Calculated properties

At the r2SCAN+rVV10 level, a Hf atom (in C11H24HfN3, which has no bond to the surface; bonded to 3 N and 5 C) of reacted HfCp(NMe2)3 (turned into C11H24HfN3 (with H from the slab, with no bond to the surface)) on TiN(111) covered by 2/3 ML O + 1/3 ML OH, both on the N sites that continue the bulk lattice (coverage 0.62 per nm²) (remark: an idealized termination; other products may be lower) shows a minimum Hf–N bond length of 2.02 Å, a Hf-N bond length (max) of 2.28 Å, a minimum Hf–C bond length of 2.47 Å, a Hf-C bond length (max) of 2.50 Å and a vertical position with respect to the top non-H surface atom prior to adsorption of 3.6 Å.